{"compound": "Al-terminated Al3Ta(110) with an adlayer of I atoms", "system": "slab area 1.4 × 10⁻¹⁴ cm² per cell", "method": "optB88-vdW//rev-vdW-DF2", "remark": "not checked against measurements", "adlayer formation energy per adsorbate at 6.5/nm², with gas-phase I2 as the reference state [eV]": -1.45}
{"compound": "breaking of the Ta-O bond in a cluster model of Ta2O5, TaO(OH)2-OTaO(OH)2, on reaction with H2PO4⁻ in the aqueous phase", "system": "alternative path (not the lowest found) with the incoming ligand adding to the metal first, 3 extra explicit waters, 1 M etchant", "method": "ωB97M-V/C-PCM//B3LYP-D4", "remark": "this method missed its lab check; rough, as a constrained structure stands in for a saddle; the metal has fewer neighbors than in many solids, so may react far more easily than its film; the metal may hold too few waters; ωB97M-V's barriers on metals are below measured ones; forms with a further bridge, which can be much lower, were left out", "Gibbs free energy barrier at 25 °C (largest rise from the reactants or any preceding minimum) [kJ mol⁻¹]": 106.2}
{"compound": "amorphous InGaZnO4 of low density (5.53 g/cm³)", "system": "Ga atom (with a share of the trapped electrons; neighbours O at 1.84, 1.85 and 1.89 Å; nearest metal Zn at 2.57 Å; 1.68 Å from the defect) at an O vacancy (charge 0; the missing O was bonded to 1 In, 1 Ga and 1 Zn; nearest metals Zn at 1.4 Å, Ga at 1.7 Å, In at 1.9 Å, Zn at 2.8 Å and Zn at 3.4 Å)", "method": "r2SCAN", "remark": "not checked against measurements; a learned potential made the glass; with the core hole its sign may differ", "Ga 1s BE shift (initial state only) vs. mean Ga BE of the defect-free film [eV]": 0.05, "initial-state Ga 1s core-level shift (CLS) from the same atom's binding energy in the pristine structure [eV]": 0.50}
{"compound": "hydroxylated monoclinic HfO2(-111), with 2.3 terminal OH and 2.3 bridging OH per nm², after adsorbing 4.6 HCl per nm²", "system": "1.31 nm² cell", "method": "r2SCAN+rVV10", "E_vac(modified) − E_vac(unmodified), each relative to the potential deep in the slab [eV]": 1.17}
{"compound": "wet-chemical oxidation of the germanium–silicon bond in Ge(GeH3)(SiH3)(OH)–SiH3 (SiGe cluster model) by aqueous peracetic acid", "system": "3 extra explicit H2O, [etchant] = 1 M, multistep oxidation pathway", "method": "r2SCAN-D4/SMD//B3LYP-D4", "remark": "this method missed its lab check; in ωB97M-V/SMD it lies below a neighboring minimum, so is no barrier from that side", "free energy of the hydrogen-transfer transition state TS2 with respect to the isolated reactants at 25 °C [kJ mol⁻¹]": 50.1}
{"compound": "an isolated pair of neutral Ti and Sr atoms", "system": "lowest electronic state found, spin-unrestricted", "method": "scalar-relativistic r2SCAN", "S² expectation value at an internuclear distance of 0.6 Å": 2.02, "S² expectation value at an internuclear distance of 0.7 Å": 0.00, "S² expectation value at an internuclear distance of 0.8 Å": 0.00, "S² expectation value at an internuclear distance of 0.9 Å": 2.01, "S² expectation value at an internuclear distance of 1 Å": 6.01, "S² expectation value at an internuclear distance of 1.1 Å": 6.01}
{"compound": "the gas-phase dissociation FeCpH(CO)⁻ → FeH(CO)⁻ + Cp", "method": "ωB97M-V//ωB97X-D3(BJ)", "remark": "not checked against measurements; spin-contaminated", "fragmentation energy at 0 K [eV]": 3.27}
{"compound": "an isolated pair of neutral Cl and Te atoms", "system": "lowest electronic state found, spin-unrestricted", "method": "scalar-relativistic r2SCAN", "2M_S at R = 1.2 Å": 1, "2M_S at R = 1.3 Å": 1, "2M_S at R = 1.4 Å": 1, "2M_S at R = 1.5 Å": 1, "2M_S at R = 1.6 Å": 1, "2M_S at R = 1.8 Å": 1}
{"compound": "In/Ta co-doped tetragonal Hf0.5Zr0.5O2 (P42/nmc) with 12.5% In and 12.5% Ta on the cation sites", "system": "fully relaxed Hf12Zr12In4Ta4O64 supercell, one special quasi-random structure", "method": "r2SCAN+rVV10", "remark": "the tetragonal cell is distorted, and is tetragonal only on average", "mean net Bader charge of In [e]": 2.03, "mean net Bader charge of Hf [e]": 2.74, "mean net Bader charge of Zr [e]": 2.69, "mean net Bader charge of Ta [e]": 3.02, "mean net Bader charge of O [e]": -1.33}
{"compound": "polar orthorhombic HfO2 (space group Pca2_1) with 6.25% of the cations replaced by Sc and 6.25% by Ta", "system": "stress-free, one Hf28Sc2Ta2O64 SQS, monodomain, 1 = long axis, 3 = polarization direction with fluorite as the nonpolar reference", "method": "HSE06", "remark": "not checked against measurements", "elastic stiffness coefficient c44 (Voigt notation) [GPa]": 98, "elastic stiffness coefficient c55 (Voigt notation) [GPa]": 89, "elastic stiffness coefficient c66 (Voigt notation) [GPa]": 133}
{"compound": "gas-phase abstraction pathway from In(CH3)3 + Cl to In(CH2)(CH3)2 + HCl", "method": "PW6B95-D3(BJ)//ωB97X-D3(BJ)", "reaction enthalpy ΔHr (298 K) [kJ mol⁻¹]": -11.0}
{"compound": "(010) facet of beta-phase Ga2O3 hydroxylated to 5.8 terminal and 5.8 bridging OH sites per nm²", "system": "band of the bend of OH bonded to Ga (the highest in wavenumber of 4 such; 2 modes per cell), computational cell 1.4 nm² in area", "method": "rev-vdW-DF2", "remark": "not checked against measurements", "IIR per cell (E ⊥ surface) [km/mol]": 75}
{"compound": "TiO2 (anatase, 8 f.u.) with Ti partially replaced by 1 In and 1 Sb", "system": "most favorable arrangement found, P1 symmetry, no external stress, a ≤ b in the ideal anatase frame", "method": "r2SCAN+rVV10", "remark": "not checked against measurements; the cell is polar, so this may be a frozen ferroelectric's response; includes local shifts around the defects", "P_ion (formal charges) [μC cm⁻²]": 3.0}
{"compound": "In-Ga-Zn oxide (amorphous, 3:1:1 metal atomic ratio)", "system": "Ga atom (bonded to 4 O; 3.59 Å from the defect) at an O vacancy holding one H (charge +1; as H on metal; the missing O was bonded to 3 In; nearest metals In at 2.0 Å, In at 2.1 Å, In at 2.2 Å, In at 3.2 Å and Ga at 3.6 Å)", "method": "HSE06 on r2SCAN geometries", "remark": "such values missed their lab check; a learned potential made the glass", "⁷¹Ga quadrupolar coupling constant C_Q [MHz]": -18.9}
{"compound": "polar orthorhombic (Pca21) ZrO2", "system": "(001) film at +1% biaxial strain, uniform polarization reversal with the polar and spacer layers swapping roles", "method": "PBEsol", "remark": "the same calculation in r2SCAN+rVV10 missed its lab check; real films switch at far lower fields", "intrinsic coercive field from the maximum slope of the switching path, forward [MV/cm]": 10.4, "intrinsic switching field from the maximum slope of the energy path, backward [MV/cm]": 10.4}
{"compound": "gas-phase dissociative ionization e⁻ + In(allyl)Me → In(allyl)⁺ + CH3 + 2 e⁻", "method": "B2GP-PLYP-D3(BJ)//ωB97X-D3(BJ)", "remark": "not checked against measurements", "thermochemical onset at 0 K [eV]": 7.57}